1. PdNiSi2 in Pmn2_1, +0.5% [001] uniaxial strain: GGA-PBEsol a 3.378 angstrom, unit-cell parameter b 5.364 angstrom, cell length c 5.854 angstrom, density 6.928 g/cc, mean nearest-neighbor separation 2.333 angstrom, shortest Pd–neighbor distance in the first coordination shell 2.331 angstrom
2. alpha-cristobalite SiO2: GGA-PBE (remark: doubtful) a 5.076 angstrom; vs experiment: a = 4.97, c = 6.94 Å (low-cristobalite)
3. w-AlN, -1% (0001) biaxial strain: GGA-PBE a 3.101 angstrom, cell length c 5.051 angstrom, density 3.236 g/cc, mean nearest-neighbor separation 1.892 angstrom, shortest N–neighbor distance in the first coordination shell 1.892 angstrom, longest N–X distance (X = first-shell neighbor) 1.913 angstrom; vs experiment: unstrained AlN (P63mc): density 3.255 g/cm³; unstrained AlN (wurtzite, P63mc): a = 3.11, c = 4.98 Å (298 K, ultrafine powder, X-ray diffraction)
4. ordered Mg0.375Cd0.125Zn0.5O in Pm, -1.2% (001) biaxial strain: r²SCAN a 5.176 angstrom, unit-cell parameter b 6.542 angstrom, cell length c 5.768 angstrom, density 4.888 g/cc, mean nearest-neighbor separation 1.970 angstrom, shortest Cd–neighbor distance in the first coordination shell 2.158 angstrom